Task: estimate the r2SCAN+rVV10 result for a surface Al atom (bonded to 5 O, and to N of the adsorbate; 1.8 Å below the adsorbate-free surface's top heavy atom) beside intact adsorbed HNEt2 on OH-terminated amorphous Al₂O₃ (7.2 OH nm⁻²) (adsorption density 0.90 nm⁻²) (remark: one small patch, and a learned potential made the glass; the surface is metastable, as it has a lower form).
Answer: shortest bond length Al-O 1.83 Å, longest bond length Al-O 2.20 Å and bond length Al-N (to the adsorbate) 2.08 Å